Q: What does r2SCAN on HSE06 geometries give for Sn on Hf's site next to interstitial N in monoclinic HfO2 [P21/c] (charge +2, spin 1/2, about C1 symmetry, nucleus: O with 4 Hf at 2.08 to 2.25 Å, 2.41 Å from the atom with the most spin) (remark: in a test radical the isotropic part was over 25% off the all-electron value)?
A: The a_iso(¹⁷O) is -12.5 MHz and the anisotropic ¹⁷O hyperfine coupling constant b (A∥ = a + 2b) is -3.65 MHz.